DFT results

According to DFT (r2SCAN), polar orthorhombic (Pca21) HfO2 with Al on 6.25% of the cation sites and Ta on 6.25% of the cation sites ((001) film at -2% biaxial strain, one quasi-random Hf28Al2Ta2O64 cell, lowest unconstrained path found for polarization reversal in 32 formula units) (remark: not checked against measurements; the path passes a structure below both polar states) has a ferroelectric switching energy barrier of 37.6 meV per formula unit.
At the DFT (PBEsol) level, polar orthorhombic (Pca21) ZrO2 ((011) film at -1% biaxial strain, uniform polarization reversal with the polar and spacer layers swapping roles) (remark: not checked against measurements) shows a ferroelectric switching energy barrier of 39.5 meV per formula unit and a spontaneous polarization P_s (half the switched charge along c) of 56.6 μC/cm2.